Calculated properties

formula & symmetry & system & theory & remark & result & expt. \\
\hline
rhombohedral CdHgSeTe & R3m, rhombohedral & Li substitutional on Cd (LiCd), 25% Li substitution & DFT-r2SCAN & - & a-axis length 4.434 Å; unit-cell parameter c 22.06 Å; mean distance between the dopant and its 4 nearest neighbours 2.634 Å; change in average atomic volume -3.129 % & - \\
monoclinic ordered In$_{0.5}$Ga$_{0.5}$N & Pc, monoclinic & As substitutional on N (AsN) (site 3 of 4), 1/16 substitution & DFT-r2SCAN & - & a-axis length 6.550 Å; unit-cell edge length b 5.845 Å; unit-cell parameter c 6.505 Å; mean distance between the dopant and its 4 nearest neighbours 2.397 Å; change in average atomic volume 4.302 % & - \\
HfZr2Ru3 & P4/mmm & Nb substituting for Hf, 1 in 4 & DFT-r2SCAN & - & a-axis length 3.239 Å; unit-cell parameter c 9.742 Å; mean distance between the dopant and its 8 nearest neighbours 2.769 Å; change in average atomic volume -0.602 % & - \\
Cu3Ga3Se2Te4 & Cc & S substituting for Se (site 1 of 2), 1 in 4 & DFT-r2SCAN & - & a-axis length 20.27 Å; unit-cell edge length b 8.310 Å; unit-cell parameter c 7.158 Å; mean distance between the dopant and its 4 nearest neighbours 2.338 Å; change in average atomic volume -1.208 % & - \\
monoclinic ordered MoP$_{1.5}$As$_{0.5}$ & Cm, monoclinic & - & DFT-r2SCAN & - & a-axis length 11.36 Å; unit-cell edge length b 3.182 Å; unit-cell parameter c 5.079 Å; mass density 6.507 g cm⁻³; mean nearest-neighbour distance 2.307 Å; cell angle beta (conventional cell) 90.80 deg & - \\
tetragonal In & I4/mmm, tetragonal & - & DFT-PBEsol & doubtful: the k-mesh, or the interpolation on it, may be too coarse & a-axis length 3.187 Å; unit-cell parameter c 5.029 Å & a = 3.251, c = 4.947 Å (body-centred tetragonal) \\
monoclinic Sc$_{4}$PAsBi$_{2}$ & P2/m, monoclinic & - & DFT-r2SCAN & - & a-axis length 6.882 Å; unit-cell edge length b 3.978 Å; unit-cell parameter c 7.127 Å & - \\
hexagonal TiCrC & P$\bar{6}$2m, hexagonal & - & DFT-PBEsol & - & a-axis length 5.839 Å; unit-cell parameter c 3.005 Å & - \\
monoclinic Ti$_{3}$Ta$_{2}$Nb$_{2}$N$_{7}$ & Cm, monoclinic & - & DFT-r2SCAN & - & a-axis length 7.561 Å; unit-cell edge length b 2.926 Å; unit-cell parameter c 13.13 Å & - \\
CrNi8 & I4/mmm & Mn substituting for Ni (next to 1 Cr and 11 Ni), 1 in 24 & DFT-PBEsol & doubtful & a-axis length 7.362 Å; unit-cell parameter c 3.469 Å; mean distance between the dopant and its 12 nearest neighbours 2.460 Å; change in average atomic volume 0.635 % & - \\
tetragonal PtPd$_{5}$As & P4/mmm, tetragonal & Si substitutional on As (SiAs), 1/4 substitution & DFT-r2SCAN & - & a-axis length 3.947 Å; unit-cell parameter c 6.971 Å; mean distance between the dopant and its 8 nearest neighbours 2.426 Å; change in average atomic volume -0.869 % & - \\
orthorhombic Y$_{2}$Cu$_{3}$GaGe$_{4}$ & C222, orthorhombic & - & DFT-r2SCAN & - & a-axis length 5.779 Å; unit-cell edge length b 5.798 Å; unit-cell parameter c 10.33 Å & - \\
rhombohedral ordered HfAs$_{0.5}$P$_{0.5}$ & R3m, rhombohedral & Sc substitutional on Hf (ScHf) (site 2 of 2), 1/26 substitution & DFT-r2SCAN & - & a-axis length 3.680 Å; unit-cell parameter c 19.23 Å; mean distance between the dopant and its 6 nearest neighbours 2.689 Å; change in average atomic volume 0.213 % & - \\
rhombohedral Zr$_{2}$Nb$_{2}$C$_{3}$ & R$\bar{3}$m, rhombohedral & - & DFT-r2SCAN & - & a-axis length 3.225 Å; unit-cell parameter c 31.66 Å; mass density 7.063 g cm⁻³; mean nearest-neighbour distance 2.259 Å; smallest interatomic separation 2.248 Å & - \\
triclinic MgBi$_{4}$O$_{8}$ & P1, triclinic & Sn substitutional on Bi (SnBi) (site 3 of 4), 1/8 substitution & DFT-r2SCAN & - & a-axis length 5.903 Å; unit-cell edge length b 6.195 Å; unit-cell parameter c 6.574 Å; mean distance between the dopant and its 6 nearest neighbours 2.112 Å; change in average atomic volume -1.125 % & - \\
hexagonal ordered Ba$_{0.5}$Ca$_{0.5}$S & P6$_{3}$/mmc, hexagonal & Y substitutional on Ca (YCa), 1/8 substitution & DFT-r2SCAN & - & a-axis length 4.198 Å; unit-cell parameter c 14.30 Å; mean distance between the dopant and its 6 nearest neighbours 2.814 Å; change in average atomic volume -0.907 % & - \\
monoclinic SrV$_{2}$O$_{5}$ & P2$_{1}$/m, monoclinic & Y substitutional on Sr (Y$_{\mathrm{Sr}}$), 1/4 substitution & DFT-r2SCAN & - & a-axis length 4.993 Å; unit-cell edge length b 3.662 Å; unit-cell parameter c 11.29 Å; mean distance between the dopant and its 8 nearest neighbours 2.401 Å; change in average atomic volume -2.934 % & - \\
tetragonal Ba$_{2}$Pt$_{3}$AgSn$_{4}$ & P$\bar{4}$m2, tetragonal & - & DFT-r2SCAN & - & a-axis length 4.775 Å; unit-cell parameter c 10.82 Å & - \\
monoclinic SiSe$_{2}$ & C2/m, monoclinic & - & HSE06+D3 & - & a-axis length 5.903 Å; unit-cell edge length b 10.45 Å; unit-cell parameter c 5.856 Å & - \\
Mg3RhPd2Ga3 & P-62m & Cd substituting for Mg, 1 in 9 & DFT-r2SCAN & - & a-axis length 7.294 Å; unit-cell parameter c 3.140 Å; mean distance between the dopant and its 13 nearest neighbours 2.930 Å; change in average atomic volume 0.578 % & - \\
orthorhombic Au$_{6}$InSn$_{3}$ & Cmc2$_{1}$, orthorhombic & - & DFT-PBEsol & - & a-axis length 9.584 Å; unit-cell edge length b 10.13 Å; unit-cell parameter c 8.487 Å; mass density 13.32 g cm⁻³; mean nearest-neighbour distance 2.776 Å; smallest interatomic separation 2.734 Å & - \\
monoclinic IrCo$_{5}$Al$_{6}$ & C2/m, monoclinic & Ni substitutional on Co (NiCo) (site 1 of 3), 1/15 substitution & DFT-PBEsol & - & a-axis length 4.050 Å; unit-cell edge length b 12.15 Å; unit-cell parameter c 5.705 Å; mean distance between the dopant and its 8 nearest neighbours 2.486 Å; change in average atomic volume 0.285 % & - \\
hexagonal Ag$_{2}$V$_{3}$S$_{6}$Te & P$\bar{6}$2m, hexagonal & Zn substitutional on Ag (Zn$_{\mathrm{Ag}}$), 1/6 substitution & DFT-r2SCAN & - & a-axis length 5.532 Å; unit-cell parameter c 7.990 Å; mean distance between the dopant and its 2 nearest neighbours 2.486 Å; change in average atomic volume -0.545 % & - \\
triclinic CdZn$_{5}$S$_{2}$Se$_{4}$ & P1, triclinic & - & DFT-r2SCAN & - & a-axis length 3.993 Å; unit-cell edge length b 6.927 Å; unit-cell parameter c 10.57 Å & - \\
La5InAl4 & P4/mmm & Pb substituting for Al (site 2 of 2), 1 in 16 & DFT-r2SCAN & - & a-axis length 3.831 Å; unit-cell parameter c 19.48 Å; mean distance between the dopant and its 8 nearest neighbours 3.386 Å; change in average atomic volume 0.794 % & - \\
rhombohedral Sc$_{4}$S & R$\bar{3}$m, rhombohedral & P substitutional on S (PS), 1/7 substitution & DFT-r2SCAN & - & a-axis length 3.443 Å; unit-cell parameter c 33.55 Å; mean distance between the dopant and its 6 nearest neighbours 2.545 Å; change in average atomic volume 0.607 % & - \\
tetragonal SrCu$_{2}$O$_{2}$ & I4$_{1}$/amd, tetragonal & N substitutional on O (NO), 25% N substitution & DFT-r2SCAN & - & a-axis length 5.478 Å; unit-cell parameter c 9.891 Å; mean distance between the dopant and its 2 nearest neighbours 1.799 Å; change in average atomic volume 1.264 % & - \\
hexagonal BaPd$_{2}$Ge & P6$_{3}$/mmc, hexagonal & - & DFT-r2SCAN & - & a-axis length 4.417 Å; unit-cell parameter c 11.13 Å & - \\
orthorhombic ZnSiO$_{3}$ & Ibam, orthorhombic & Nb substitutional on Zn (NbZn), 12.5% Nb substitution & DFT-PBEsol & - & a-axis length 9.343 Å; unit-cell edge length b 10.83 Å; unit-cell parameter c 5.560 Å; mean distance between the dopant and its 4 nearest neighbours 2.087 Å; change in average atomic volume 0.518 % & - \\
Rh2Si & Pnma & Sn substituting for Si, 1 in 8 & DFT-r2SCAN & - & a-axis length 5.472 Å; unit-cell edge length b 3.960 Å; unit-cell parameter c 7.471 Å; mean distance between the dopant and its 10 nearest neighbours 2.680 Å; change in average atomic volume 2.651 % & - \\
monoclinic LiCdInSe$_{3}$ & Cm, monoclinic & - & DFT-HSE06 & - & a-axis length 14.11 Å; unit-cell edge length b 4.237 Å; unit-cell parameter c 6.026 Å; mass density 4.799 g cm⁻³; mean nearest-neighbour distance 2.562 Å; cell angle beta (conventional cell) 115.2 deg & - \\
HfZrCu2Sn4 & P4mm & Sc substituting for Zr, 1 in 4 & DFT-r2SCAN & - & a-axis length 4.177 Å; unit-cell parameter c 9.140 Å; mean distance between the dopant and its 12 nearest neighbours 3.085 Å; change in average atomic volume 0.212 % & - \\